Simulation summary

silver aluminium sulfide (Pna2_1), (010) facet, t_film = 15.7 Å | HISS | computed E_g^dir: 3.758 eV; vs experimental value: bulk AgAlS2 (chalcopyrite, I-42d): band gap 3.13 eV
V2Fe3Al, (101) film, about 11 Å thick ({310} on the underlying cubic axes), with Co for the outermost Fe | PBEsol+DMFT | largest screened d-shell local moment in the paramagnetic phase: 0.411 μB | max. d-shell μ_inst: 1.954 μB | quasiparticle mass enhancement: 1.512
Mn2VPO7 (Cm), neutral vanadium interstitial, supercell size: 33 atoms | RS-DDH | largest on-site spin moment: 4.600 μB
MgPtSi (Pnma), Sb on the Si site (SbSi), 1 out of 16 | r2SCAN | substitutional energy: 0.80 eV
BaNiSnGe2 (I4mm), (100) surface, 9.1 Å film | HSE06 (remark: doubtful) | density of states within about 0.2 eV of the Fermi energy: 0.316 states/eV per atom
ZrMoO4 (Cmmm), neutral Zr vacancy (VZr), vs. pure elements, 24 atoms/cell | LDA (remark: doubtful: it includes the strain energy of another functional's geometry) | E_f: 6.58 eV
LiCa4B3N6 (Im-3m), neutral interstitial H (H_{i}), supercell size: 28 atoms | WC | net magnetic moment of the simulation cell (spin only): 0.985 μB | largest on-site spin moment: 0.268 μB
VMnCoSi (F-43m), Ti substituting for V, 1 in 8 | PBEsol | density of states within about 0.4 eV of the Fermi energy: 0.834 states/eV per atom | spin polarization near the Fermi level: 41.75 % | net magnetic moment of the simulation cell (spin only): 6.402 μB | largest on-site spin moment: 0.688 μB
Sc3As2S (P-3m1), (10-10) facet, t_film = 16.3 Å | HSE06 | computed VBM–CBM gap: 0.00 eV
MgMn2F6 (R-3) | PET-OMat-S (machine-learned potential) | volume per atom: 16.0 Å³ per atom
LaYPS (R3m), (11-20) facet, t_film = 8.1 Å | HSEsol+SOC (remark: doubtful: it includes the strain energy of another functional's geometry) | surface energy per unit area: 1.37 J m-2
Ba2Ca7Se3Te6 (Cm) | PBEsol | formation energy: -1.76 eV atom⁻¹
InGa2Al2B3P8 (P2) | r2SCAN | D_calc: 3.517 g/cm³ | nearest-neighbor distance averaged over all atoms: 2.147 Å | a-axis lattice constant: 5.116 Å | b-axis length: 10.61 Å | c: 5.119 Å | β angle of the conventional unit cell: 90.02 °
YCuAl2 (C2/m), neutral Y vacancy (VY) (20-fold site), supercell size: 36 atoms | r2SCAN+rVV10 | density of states within about 0.4 eV of the Fermi energy: 0.506 states/eV per atom
Ta2Pt (I4/mmm), (110) facet, t_film = 9.9 Å | TM (remark: doubtful: it includes the strain energy of another functional's geometry) | surface energy per unit area: 3.22 J m-2
Ni2InSnBi2 (P42/mcm) | r2SCAN+rVV10 | density of states within about 0.4 eV of the Fermi energy: 0.467 states/eV per atom | energy relative to the composition-weighted average of Ni2InSn3 and Ni2InBi3 in their P42/mcm forms: 25.54 meV/atom
Zr2Fe3Si (P63/mmc), (10-10) surface, 8.5 Å film | r2SCAN+rVV10 | net magnetic moment μ: 0.94 Bohr magnetons per atom
CaMg2AsSb (P3m1), neutral Mg-on-Ca antisite (MgCa), supercell size: 45 atoms | DSH | computed largest eigenvalue gap in the neighborhood of the Fermi level: 1.578 eV | computed electronic gap between occupied and empty levels: 1.578 eV
Pb4SnTe5 (I4/mmm), (100) surface, 9.1 Å film | PBEsol | surface energy per unit area: 0.32 J m-2
CdHg2Te3 (Pmm2), neutral Cd vacancy (VCd), supercell size: 24 atoms | PBEsol | computed electronic gap between occupied and empty levels: 0.000 eV
Sn3Ge3Si8 (R3m), neutral Ge vacancy (site 2 of 3), 42-atom cell, from the pure elements | PBEsol (remark: doubtful: a label or description may not fit the structure that was computed) | E_f: 1.28 eV
YIrZn4 (F-43m), neutral Ir vacancy (VIr), supercell size: 24 atoms | r2SCAN+rVV10 (remark: doubtful) | net magnetic moment of the simulation cell (spin only): 0.978 μB
Pt2AgGa (P4/mmm) | SG4 | density of states within about 0.4 eV of the Fermi energy: 0.262 states/eV per atom
AuIn2SnBi (P3m1), (11-20) facet, t_film = 4.5 Å | TM (remark: doubtful: it includes the strain energy of another functional's geometry) | surface energy per unit area: 0.51 J m-2